| crystal | case | functional | remark | result |
|---|---|---|---|---|
| reaction NbCp(CO)4* → Nb(cyclo[CCHCHCHCH])(CO)4* + H* on Si-terminated NbSi2(10-12) precovered with 15.6 Nb per nm² | cell cross-section 2.05 nm^2 | harmonic transition-state theory on optB88-vdW//rev-vdW-DF2 | the same calculation in rev-vdW-DF2 missed its lab check on clean surfaces' barriers; the surface itself rearranges; it may split as it lands; the barrier may be too high, as the path starts above the reactants' lowest state; may be too fast, as any rise to the separated fragments isn't counted | log10 of the forward rate constant in s⁻¹ (200 °C) -6.1; log10 of the forward rate constant in s⁻¹ (300 °C) -2.7; log10 of the forward rate constant in s⁻¹ (400 °C) -0.2 |
| the reaction CH3NH2* → CH3* + NH2* on Mo(321) | - | harmonic transition-state theory on optB88-vdW//rev-vdW-DF2 | the same calculation in rev-vdW-DF2 missed its lab check on barriers | log10 of the forward rate constant in s⁻¹ (200 °C) 2.3; log10 of the forward rate constant in s⁻¹ (300 °C) 4.3; log10 of the forward rate constant in s⁻¹ (400 °C) 5.6; log10 of the backward rate constant in s⁻¹ (300 °C, per site at unit coverages) -11.9; log10 of the reaction probability per collision from the gas (300 °C) -0.6 |